First-principles data

formula; symmetry; functional; result
Fe3PtP4; Pm; r2SCAN meta-GGA; atomic volume 12 Å³ per atom
Hf2Pt3Zn2; #12; r2SCAN meta-GGA; "Pt–Zn nearest-neighbor distance 2.56 angstrom; Hf–Pt nearest-neighbor distance 2.71 angstrom"
Tl3CaNi2F9; #164; HSE06 hybrid DFT; highest Ni on-site moment magnitude within atom-centered spheres 1.76 μB
CoSc2SnO6; #146; r2SCAN+U; atomic volume 12 Å³ per atom